Calculated properties

formula	space group	system	functional	ionization potential (IP) [eV]
Cs2SeF4Cl2	I4/m	(101) surface, 5.8 Å film	LDA	6.38
BrIPb	Pnma	(110) surface, 10.0 Å thick film	r2SCAN	6.30
BiSb$_3$Se$_4$Te$_2$	Cm	isolated sheet, layer count 1	r2SCAN+D3(BJ)-ATM	5.73
Mg2ZnN2	I4/mmm	(110) surface, 11.1 Å film	HSE06	4.85
CsRbPtC$_2$ (cesium rubidium platinum carbide)	P3m1	(11-20) surface, 11.0 Å thick film	r2SCAN	1.88
Cu2SiSe3	Cmc21	(100) surface, 11.5 Å film	PBEsol	4.82
V$_2$Ru$_3$Ge$_2$ (vanadium ruthenium germanide)	R3m	(11-20) surface, 10.4 Å thick film	HISS	4.69
BaZrN2	-	(100) film, about 10 Å thick	r2SCAN	2.79